Computed values

We ran r2SCAN on Sc2NiAu [P4/mmm] and found that its wavelength (dip in reflectance) is 560 nm and its reflectance (dip in reflectance) is 32 %.

We ran r2SCAN on Sc3N2S [P-3m1] and found that its wavelength (dip in reflectance) is 510 nm and its reflectance (dip in reflectance) is 12 %.

When YCo6Sn6 [P6/mmm] is calculated with r2SCAN, the wavelength (dip in reflectance) is 390 nm and the reflectance (dip in reflectance) is 47 %.

We ran r2SCAN on Ti4CN3 [R-3m] and found that its wavelength (dip in reflectance) is 540 nm and its reflectance (dip in reflectance) is 26 %.

We ran r2SCAN on BaY2Mg3 [P4/mmm] and found that its wavelength (dip in reflectance) is 580 nm and its reflectance (dip in reflectance) is 50 %.

When CoPtP [P4/nmm] is calculated with r2SCAN, the wavelength (dip in reflectance) is 440 nm and the reflectance (dip in reflectance) is 38 %.

When YbF2 [P42/mnm] is calculated with r2SCAN, the wavelength (dip in reflectance) is 460 nm and the reflectance (dip in reflectance) is 7 %.

We ran r2SCAN on La3NiSn3Ge2 [P-62m] and found that its wavelength (dip in reflectance) is 520 nm and its reflectance (dip in reflectance) is 52 %.

When La3Pd2Cu4 [C2/m] is calculated with r2SCAN, the wavelength (dip in reflectance) is 600 nm and the reflectance (dip in reflectance) is 41 %.

When Ti2Pd2Au [Cmcm] is calculated with r2SCAN, the wavelength (dip in reflectance) is 410 nm and the reflectance (dip in reflectance) is 45 %.

When CaAuSi [Imm2] is calculated with r2SCAN, the wavelength (dip in reflectance) is 460 nm and the reflectance (dip in reflectance) is 41 %.

When 1T-NiTe2 [P-3m1] is calculated with r2SCAN+rVV10, the wavelength (dip in reflectance) is 400 nm and the reflectance (dip in reflectance) is 46 %.